First-principles data

With PBEsol+DMFT, we obtain for H<sub>i</sub><sup>0</sup> in Cs<sub>2</sub>MnF<sub>2</sub>Cl<sub>4</sub> (space group I4/mmm) (36-atom supercell) a largest lasting magnetic moment of any d shell in the paramagnetic regime of 3.294 μ_B and a largest equal-time local magnetic moment of any d shell of 3.469 μ_B.